DFT results

We ran r2SCAN+rVV10//rev-vdW-DF2 on CH3N(CH3)CHCH2* → N(CH3)2* + CH2CH* on Al-terminated NiAl(100) (remark: the same calculation in rev-vdW-DF2 missed its lab check) and found that its forward activation barrier from the adsorbed reactant is 1.06 eV and its transition-state energy relative to the gas-phase reactant is -1.58 eV.

We ran DFT (r2SCAN) on cleavage through a sheet of N on Si sites in the (001) plane of MoSi2 (moly disilicide) (I4/mmm, tetragonal) (C11b, N areal density 2.44 atoms/nm², i.e. 1 per 4 primitive cells of the cleavage plane, no net charge, cleavage between layers separated by 1.33 Å, symmetric Si termination) (remark: not checked against measurements) and found that its relaxed ΔW_sep per N atom (bulk-to-surface E_seg, negative if embrittling) is -2.60 eV, its change in relaxed work of separation ΔW_sep/W_sep,0 relative to the pure crystal is -20.6 % and its relaxed work of separation W_sep (both surfaces combined) is 3.91 J m⁻².

We ran DFT (r2SCAN) on polar Pca2₁ Hf0.25Zr0.75O2 containing Mg on 6.25% of cation sites together with compensating O-site vacancies on 3.12% of O sites (zero external stress, one Zr23Hf7Mg2O62 SQS supercell, one domain, index 1 for the long axis and 3 for the polar axis, pointing along P relative to fluorite) (remark: not checked against measurements) and found that its second-order elastic constant C44 is 73 GPa, its second-order elastic constant C55 is 71 GPa and its second-order elastic constant C66 is 98 GPa.

We ran ωB97M-V//r2SCAN+rVV10 on the etch step (*N)SiF3 + HF(g) + HF(g) → *NH + HF(g) + SiF4(g) (HF breaking the last Si-N back bond, with a second HF as the proton's relay; once the site has reacted with 2 HF; the site also has a dative bond) on Si3N4(0001) (β phase) covered by NH2 at 6.0 per nm² and NH at 6.0 per nm² (simulation cell with a 1.50 nm² cross-section parallel to the surface) (remark: not checked against measurements; a proton is already shared or passed in the adsorbed state; other bonds change too; the reference surface relaxed to a lower form) and found that its coadsorption energy of the two molecules before reaction (negative = bound) is -1.50 eV.

We ran optB88-vdW//rev-vdW-DF2 on the reaction Mo(C6H6)(CO)3* → Mo(CO)3* + C6H6* on Mo(110) precovered with 9.1 CO per nm² (1.75 nm² cell) (remark: the same calculation in rev-vdW-DF2 missed its lab check on clean surfaces' barriers; only an estimate, as no saddle converged) and found that its forward activation barrier from the adsorbed reactant is 5.62 eV and its transition-state energy relative to the gas-phase reactant is 0.95 eV.

We ran DD-r2SCAN on Sr at the La position in hexagonal lanthanum sesquioxide (P-3m1, trigonal) (total magnetic moment 2 μB for q = +1 and 1 μB for q = 0) (remark: the same atoms are lower as another defect; from an extrapolated curve; such values missed their lab check) and found that its ΔE_rel at q = +1, initial geometry q = 0 is 1.05 eV and its HR factor, q = +1, starting at the q = 0 geometry is 41.

We ran RPBE on rescaled rev-vdW-DF2 geometries on Nb in place of one Si atom 1.9 Å below the Si-terminated TaSi2(10-12) surface (remark: the same calculation in rev-vdW-DF2 missed its lab check on pure metals) and found that its substitutional formation energy E_form (Nb supplied by solid niobium, Si removed to solid silicon) is 1.70 eV and its segregation energy relative to the equivalent site 4.2 Å below the surface (negative if this site is favored) is -0.10 eV.

We ran PBEsol + dilute-defect thermodynamics on an added Al atom in CuAl2 (copper dialuminide) (I4/mcm, tetragonal) (kick-out configuration on an Cu site) (remark: not checked against measurements) and found that its low-T effective defect formation energy, E_f^eff, for the on-stoichiometry crystal is 1.56 eV.